* La<sub>3</sub>RhAg<sub>2</sub>In<sub>3</sub> intermetallic (P31m): hybrid DFT (HSE06) near-Fermi-level density of states (DOS, window half-width ≈ 0.4 eV) 0.737 states/eV per atom
* TiIr<sub>8</sub> intermetallic (I4/mmm), (110)-oriented surface, 17.2 Å film: DFT-PBEsol electron work function 5.37 eV
* Cs2AgCl7 (I4/mmm), (010) surface, 7.6 Å film: hybrid DFT (HSE06) valence band maximum below the vacuum level 7.69 eV
* TaW intermetallic (P-1), (100)-oriented surface, 10.5 Å film: hybrid DFT (HSE06) (remark: doubtful: it includes the strain energy of another functional's geometry) surface energy per unit area 3.49 J m-2